Calculations on Ba7Ti2Nb4O21 [#166] with first-order quasi-harmonic phonons in HSE06 (with r2SCAN's k-mesh correction) yield a volume at 300 K with vibrations by HSE06 of 14.14 Å³ per atom and a share of the positive part of the expansion at 300 K that modes with a negative Grüneisen parameter cancel, by HSE06 of 0.00 %.